formula, symmetry, case, functional, result
UNi4Pt, F-43m, (111) surface, DFT-r2SCAN, surface energy 2.19 J/m²
TiNi6Zn, P4/mmm, -, DFT-r2SCAN, net moment 0.17 μB per atom